Calculated properties

Calculations on CrBeCs2S4 (Fddd) with r2SCAN+rVV10 shifted to the HSE06 gap yield a refractive index at 589 nm for light polarized along a of 2.40, a refractive index along the b axis at 589 nm of 2.14 and a refractive index along the c axis at 589 nm of 2.15.

With r2SCAN, we obtain for Mg2Sr11Si10 (C2/m) a volume magnetization μ0M of 0.016 T and a degree of spin polarisation at the Fermi energy of -22 %.

Calculations on AgSe2Cl (P21/c) with r2SCAN+rVV10 yield a distance to the convex hull of 24 meV atom⁻¹, a cohesion energy of 2.78 eV per atom and a theoretical density of 5.04 g cm⁻³.

Calculations on CoFeMnTa (F-43m) with r2SCAN yield a size of the spin moment per tantalum atom with spin-orbit interaction included of 0.34 μ_B, a size of the spin moment per manganese atom with spin-orbit interaction included of 3.31 μ_B, a size of the spin moment per iron atom with spin-orbit interaction included of 1.38 μ_B, a size of the spin moment per cobalt atom with spin-orbit interaction included of 1.21 μ_B and a total spin magnetization with SOC of 5.10 μB per formula unit.

Calculations on AuTi2ZrO (P4/mmm) with r2SCAN yield a Vzz(Zr) of 2.16 ×10²¹ V/m², an EFG asymmetry parameter η at the Zr site of 0.00, a Zr NQCC (absolute value) of 9.18 MHz, a highest Zr NQR frequency of 2.75 MHz, a Vzz(Ti) of -1.36 ×10²¹ V/m² and an EFG asymmetry parameter η at the Ti site of 0.55.

Calculations on Np3NaRb4O12 (Im-3m) with HSE06 yield a calculated energy band gap of 2.91 eV.

Calculations on Rh3Mg2Sc (P-3m1) with r2SCAN yield a scandium 3d density of states at the Fermi energy per eV per scandium atom of 0.23 and a rhodium 4d density of states at the Fermi energy per eV per rhodium atom of 0.44.

With r2SCAN+rVV10, we obtain for As4S4 (C2/c) a theoretical density of 3.54 g cm⁻³. In experiments on As4S4 (α, P21/c), the density is 3.506 g/cm³ (292 K).